Calculations on a freestanding [110]-oriented nanowire, 0.47 nm in diameter, of AlTi [P4/mmm] (indices of the four-atom cell, 3 atoms per repeat, as Al2Ti, 300 K, current along the wire) with PBEsol on rescaled r2SCAN geometries (remark: not checked against measurements; the relaxation wasn't fully converged) yield a ballistic conductance of 2.99 G₀, a ballistic conductance per cross-sectional area of 1.37 ×10¹⁵ S/m², a ratio to the bulk's ballistic conductance per area of 1.54, a ratio to the bulk's conductivity (at the same constant relaxation time) of 1.81 and a share of the ballistic conductance in the majority spin channel of 65 %.
Calculations on a freestanding [110]-oriented nanowire, 0.45 nm in diameter, of Ir [Fm-3m] (3 atoms/cell, 300 K, I ∥ wire axis) with DFT-r2SCAN (remark: not checked against measurements; the relaxation wasn't fully converged; magnetic here, unlike the bulk, perhaps spuriously; functionals differ widely on its moments; very sensitive to the Fermi level; a lower magnetic state may have been missed) yield a ballistic conductance of 2.44 G₀, a ballistic conductance per cross-sectional area of 1.20 ×10¹⁵ S/m², a ratio to the bulk's ballistic conductance per area of 0.599, a ratio to the bulk's conductivity (at the same constant relaxation time) of 0.361 and a share of the ballistic conductance in the majority spin channel of 45 %.
With PBEsol on rescaled r2SCAN geometries, we obtain for a free-standing 0.79 nm diameter [001] nanowire of TiSi2 [Fddd] (with a the shortest axis and c the longest, 30 atoms per repeat, as Ti10Si20, 300 K, current along the wire) (remark: not checked against measurements; partly reconstructed from the ideal cut) a ballistic conductance (Fermi level shifted by -0.2 eV) of 1.41 G₀, a ballistic conductance (Fermi level shifted by -0.1 eV) of 1.66 G₀, a ballistic conductance (Fermi level shifted by +0.1 eV) of 0.882 G₀ and a ballistic conductance (Fermi level shifted by +0.2 eV) of 1.37 G₀.
Calculations on a freestanding [100]-oriented nanowire, 0.61 nm in diameter, of NbP [I4_1md] (periodic Nb3P3 cell of 6 atoms, current parallel to the wire, at 300 K) with DFT-r2SCAN (remark: not checked against measurements) yield a ballistic conductance of 4.97 G₀, a ballistic conductance per cross-sectional area of 1.34 ×10¹⁵ S/m², a ratio to the bulk's ballistic conductance per area of 22.1 and a ratio to the bulk's conductivity (at the same constant relaxation time) of 25.2.
Calculations on a freestanding [111]-oriented nanowire, 0.99 nm in diameter, of Cu [Fm-3m] (42 atoms/cell, 300 K, I ∥ wire axis) with DFT-r2SCAN (remark: not checked against measurements) yield a ballistic conductance of 8.15 G₀, a ballistic conductance per cross-sectional area of 0.815 ×10¹⁵ S/m², a ratio to the bulk's ballistic conductance per area of 0.729 and a ratio to the bulk's conductivity (at the same constant relaxation time) of 0.520.
Calculations on a freestanding [110]-oriented nanowire, 1.16 nm in diameter, of ScAl3 [Pm-3m] (periodic Al27Sc9 cell of 36 atoms, current parallel to the wire, at 300 K) with RPBE on rescaled r2SCAN geometries (remark: not checked against measurements) yield a ballistic conductance (Fermi level shifted by -0.2 eV) of 6.37 G₀, a ballistic conductance (Fermi level shifted by -0.1 eV) of 5.41 G₀, a ballistic conductance (Fermi level shifted by +0.1 eV) of 4.35 G₀ and a ballistic conductance (Fermi level shifted by +0.2 eV) of 3.52 G₀.
With PBEsol on rescaled r2SCAN geometries, we obtain for a freestanding [111]-oriented nanowire, 0.75 nm in diameter, of AlPt [P2_13] (periodic Al13Pt13 cell of 26 atoms, current parallel to the wire, at 300 K) (remark: not checked against measurements; partly reconstructed from the ideal cut; very sensitive to the Fermi level) a ballistic conductance (Fermi level shifted by -0.2 eV) of 1.44 G₀, a ballistic conductance (Fermi level shifted by -0.1 eV) of 0.760 G₀, a ballistic conductance (Fermi level shifted by +0.1 eV) of 1.92 G₀ and a ballistic conductance (Fermi level shifted by +0.2 eV) of 1.87 G₀.
Calculations on a freestanding [100]-oriented nanowire, 0.6 nm in diameter, of Al2Cu [I4/mcm] (periodic Al8Cu4 cell of 12 atoms, current parallel to the wire, at 300 K) with DFT-r2SCAN (remark: not checked against measurements; partly reconstructed from the ideal cut) yield a ballistic conductance (Fermi level shifted by -0.2 eV) of 3.02 G₀, a ballistic conductance (Fermi level shifted by -0.1 eV) of 3.53 G₀, a ballistic conductance (Fermi level shifted by +0.1 eV) of 3.16 G₀ and a ballistic conductance (Fermi level shifted by +0.2 eV) of 3.89 G₀.
Calculations on a freestanding [100]-oriented nanowire, 0.8 nm in diameter, of WSi2 [I4/mmm] (periodic W4Si8 cell of 12 atoms, current parallel to the wire, at 300 K) with DFT-r2SCAN (remark: not checked against measurements; very sensitive to the Fermi level) yield a ballistic conductance of 2.43 G₀, a ballistic conductance per cross-sectional area of 0.376 ×10¹⁵ S/m², a ratio to the bulk's ballistic conductance per area of 2.92 and a ratio to the bulk's conductivity (at the same constant relaxation time) of 1.38.
With DFT-r2SCAN, we obtain for a freestanding [2-1-10]-oriented nanowire, 0.43 nm in diameter, of TaN [P-6m2] (periodic Ta2N2 cell of 4 atoms, current parallel to the wire, at 300 K) (remark: not checked against measurements; magnetic here, unlike the bulk, perhaps spuriously) a ballistic conductance (Fermi level shifted by -0.2 eV) of 1.36 G₀, a ballistic conductance (Fermi level shifted by -0.1 eV) of 1.47 G₀, a ballistic conductance (Fermi level shifted by +0.1 eV) of 1.50 G₀ and a ballistic conductance (Fermi level shifted by +0.2 eV) of 1.49 G₀.
With DFT-PBEsol, we obtain for a freestanding [10-10]-oriented nanowire, 0.86 nm in diameter, of Co [P6_3/mmc] (24 atoms/cell, 300 K, I ∥ wire axis) (remark: not checked against measurements; a lower magnetic state may have been missed) a ballistic conductance of 7.44 G₀, a ballistic conductance per cross-sectional area of 0.988 ×10¹⁵ S/m², a ratio to the bulk's ballistic conductance per area of 0.909, a ratio to the bulk's conductivity (at the same constant relaxation time) of 0.843 and a share of the ballistic conductance in the majority spin channel of 53 %.
With PBEsol on rescaled r2SCAN geometries, we obtain for a freestanding [001]-oriented nanowire, 0.63 nm in diameter, of MoSi2 [I4/mmm] (periodic Mo6Si12 cell of 18 atoms, current parallel to the wire, at 300 K) (remark: not checked against measurements) a ballistic conductance (Fermi level shifted by -0.2 eV) of 3.60 G₀, a ballistic conductance (Fermi level shifted by -0.1 eV) of 4.40 G₀, a ballistic conductance (Fermi level shifted by +0.1 eV) of 3.00 G₀ and a ballistic conductance (Fermi level shifted by +0.2 eV) of 3.31 G₀.
With DFT-r2SCAN, we obtain for a free-standing 1.32 nm diameter [100] nanowire of Ta [Im-3m] (25 atoms per repeat, 300 K, current along the wire) (remark: not checked against measurements; magnetic here, unlike the bulk, perhaps spuriously; functionals differ widely on its moments) a ballistic conductance of 22.6 G₀, a ballistic conductance per cross-sectional area of 1.28 ×10¹⁵ S/m², a ratio to the bulk's ballistic conductance per area of 0.728, a ratio to the bulk's conductivity (at the same constant relaxation time) of 0.582 and a share of the ballistic conductance in the majority spin channel of 53 %.
Calculations on a freestanding [100]-oriented nanowire, 1.17 nm in diameter, of AlIr [Pm-3m] (periodic Al12Ir12 cell of 24 atoms, current parallel to the wire, at 300 K) with PBEsol + non-self-consistent spin-orbit coupling on rescaled r2SCAN geometries (remark: not checked against measurements) yield a ballistic conductance of 12.0 G₀, a ballistic conductance per cross-sectional area of 0.868 ×10¹⁵ S/m², a ratio to the bulk's ballistic conductance per area of 2.66 and a ratio to the bulk's conductivity (at the same constant relaxation time) of 2.41.
With DFT-r2SCAN, we obtain for a free-standing 1.09 nm diameter [2-1-10] nanowire of WC [P-6m2] (26 atoms per repeat, as W13C13, 300 K, current along the wire) (remark: not checked against measurements; magnetic here, unlike the bulk, perhaps spuriously; functionals differ widely on its moments; its moments gain little, and may vanish with more k-points; another spin state competes) a ballistic conductance of 7.48 G₀, a ballistic conductance per cross-sectional area of 0.622 ×10¹⁵ S/m², a ratio to the bulk's ballistic conductance per area of 2.35, a ratio to the bulk's conductivity (at the same constant relaxation time) of 2.03 and a share of the ballistic conductance in the majority spin channel of 50 %.
Calculations on a freestanding [110]-oriented nanowire, 0.8 nm in diameter, of AlRu [Pm-3m] (periodic Al8Ru8 cell of 16 atoms, current parallel to the wire, at 300 K) with PBEsol on rescaled r2SCAN geometries (remark: not checked against measurements) yield a ballistic conductance (Fermi level shifted by -0.2 eV) of 5.48 G₀, a ballistic conductance (Fermi level shifted by -0.1 eV) of 6.73 G₀, a ballistic conductance (Fermi level shifted by +0.1 eV) of 7.11 G₀ and a ballistic conductance (Fermi level shifted by +0.2 eV) of 6.28 G₀.
Calculations on a freestanding [0001]-oriented nanowire, 0.73 nm in diameter, of Os [P6_3/mmc] (13 atoms/cell, 300 K, I ∥ wire axis) with RPBE on rescaled r2SCAN geometries (remark: not checked against measurements; functionals differ widely on its moments) yield a ballistic conductance of 9.23 G₀, a ballistic conductance per cross-sectional area of 1.66 ×10¹⁵ S/m², a ratio to the bulk's ballistic conductance per area of 1.18, a ratio to the bulk's conductivity (at the same constant relaxation time) of 0.425 and a share of the ballistic conductance in the majority spin channel of 46 %.
With RPBE on rescaled PBEsol geometries, we obtain for a freestanding [100]-oriented nanowire, 0.96 nm in diameter, of AlCo [Pm-3m] (periodic Al9Co9 cell of 18 atoms, current parallel to the wire, at 300 K) (remark: not checked against measurements) a ballistic conductance (Fermi level shifted by -0.2 eV) of 8.53 G₀, a ballistic conductance (Fermi level shifted by -0.1 eV) of 7.67 G₀, a ballistic conductance (Fermi level shifted by +0.1 eV) of 6.75 G₀ and a ballistic conductance (Fermi level shifted by +0.2 eV) of 6.58 G₀.
Calculations on a freestanding [111]-oriented nanowire, 0.57 nm in diameter, of AlRh [Pm-3m] (periodic Al5Rh5 cell of 10 atoms, current parallel to the wire, at 300 K) with RPBE on rescaled r2SCAN geometries (remark: not checked against measurements) yield a ballistic conductance (Fermi level shifted by -0.2 eV) of 1.98 G₀, a ballistic conductance (Fermi level shifted by -0.1 eV) of 1.86 G₀, a ballistic conductance (Fermi level shifted by +0.1 eV) of 2.77 G₀ and a ballistic conductance (Fermi level shifted by +0.2 eV) of 2.84 G₀.
With PBEsol on rescaled r2SCAN geometries, we obtain for a freestanding [100]-oriented nanowire, 0.57 nm in diameter, of Au [Fm-3m] (6 atoms/cell, 300 K, I ∥ wire axis) (remark: not checked against measurements; partly reconstructed from the ideal cut) a ballistic conductance (Fermi level shifted by -0.2 eV) of 3.99 G₀, a ballistic conductance (Fermi level shifted by -0.1 eV) of 3.26 G₀, a ballistic conductance (Fermi level shifted by +0.1 eV) of 3.00 G₀ and a ballistic conductance (Fermi level shifted by +0.2 eV) of 3.00 G₀.
With RPBE on rescaled r2SCAN geometries, we obtain for a freestanding [100]-oriented nanowire, 0.62 nm in diameter, of IrSi [Pnma] (periodic Ir6Si6 cell of 12 atoms, current parallel to the wire, at 300 K) (remark: not checked against measurements; functionals differ widely on its moments) a ballistic conductance of 2.64 G₀, a ballistic conductance per cross-sectional area of 0.656 ×10¹⁵ S/m², a ratio to the bulk's ballistic conductance per area of 3.32, a ratio to the bulk's conductivity (at the same constant relaxation time) of 5.46 and a share of the ballistic conductance in the majority spin channel of 42 %.
With PBEsol + non-self-consistent spin-orbit coupling, we obtain for a freestanding [100]-oriented nanowire, 1.48 nm in diameter, of Pt [Fm-3m] (45 atoms/cell, 300 K, I ∥ wire axis) (remark: not checked against measurements; the k-mesh may miscount a channel) a ballistic conductance (Fermi level shifted by -0.2 eV) of 15.3 G₀, a ballistic conductance (Fermi level shifted by -0.1 eV) of 15.0 G₀, a ballistic conductance (Fermi level shifted by +0.1 eV) of 15.7 G₀ and a ballistic conductance (Fermi level shifted by +0.2 eV) of 16.2 G₀.
With DFT-r2SCAN, we obtain for a freestanding [100]-oriented nanowire, 0.78 nm in diameter, of TaP [I4_1md] (periodic Ta5P5 cell of 10 atoms, current parallel to the wire, at 300 K) (remark: not checked against measurements; very sensitive to the Fermi level) a ballistic conductance (Fermi level shifted by -0.2 eV) of 4.19 G₀, a ballistic conductance (Fermi level shifted by -0.1 eV) of 2.17 G₀, a ballistic conductance (Fermi level shifted by +0.1 eV) of 3.88 G₀ and a ballistic conductance (Fermi level shifted by +0.2 eV) of 4.00 G₀.
With PBEsol on rescaled r2SCAN geometries, we obtain for a free-standing 0.57 nm diameter [001] nanowire of NiSi [Pnma] (12 atoms per repeat, as Ni6Si6, 300 K, current along the wire) (remark: not checked against measurements; partly reconstructed from the ideal cut; functionals differ widely on its moments; its moments gain little, and may vanish with more k-points) a ballistic conductance of 1.80 G₀, a ballistic conductance per cross-sectional area of 0.546 ×10¹⁵ S/m², a ratio to the bulk's ballistic conductance per area of 1.07 and a ratio to the bulk's conductivity (at the same constant relaxation time) of 0.327.